Calculated properties

* tetragonal SnSiGe2 (#122), ε_biax = +3% in the (001) plane: DFT (PBEsol) elastic strain energy 14.16 meV/atom, mean biaxial stress (tension positive) 3.002 GPa
* rhombohedral Y2CN (#166): DFT (PBE) crystallographic density Dx 5.418 g cm⁻³, mean nearest-neighbour distance 2.483 Å, length of lattice vector a 3.501 Å, unit-cell edge length c 17.66 Å, avg. NN distance at the Y site (6 neighbors) 2.501 Å
* SnIn2Se4, two-dimensional crystal: hybrid DFT (HSE06) (remark: doubtful: this k-mesh is coarse for a metal) WF 5.31 eV
* tetragonal AlTaO4 (#109): GLLB-SC computed minimum direct band gap 5.116 eV
* Sn2Ge5C (P3m1): MACE-MPA-0 (machine-learned potential) C44 19.86 GPa
* Au2BiSbS4 (Cc), +1.5% uniaxial strain along [001]: PBEsol+D3 (remark: doubtful: the cell may not be fully relaxed) computed bandgap 1.26 eV
* NbReS4, two-dimensional crystal: MACE-MPA-0 (machine-learned potential) (remark: without LO-TO splitting) maximum zone-center phonon frequency (no LO-TO splitting) 365 1/cm
* tetragonal Co2HfSi2 (#139), under 4 GPa: PET-MAD-S 1.6 (machine-learned potential) volume per atom 12.8 Å³/atom